First-principles data

1. In2GaYN4 in Pm, at 1.5 GPa: r2SCAN meta-GGA maximum distance from Y to its first-shell neighbors 2.300 Å, ΔV/V -1.055 %
2. Y₃TaO₇ in Cmcm, +1% equibiaxial strain in (001): DFT (PBE) maximum distance from Y to its first-shell neighbors 2.661 Å, relative change in the (001) interplanar spacing -0.672 %
3. La₂YAl₃O₉ in Cmmm: DFT (PBEsol) maximum distance from Y to its first-shell neighbors 2.646 Å
4. La2YLuO6 in Pm, -1.2% uniaxial strain along [010]: DFT (PBE) maximum distance from Y to its first-shell neighbors 2.701 Å, mean strain normal to the load axis 0.459 %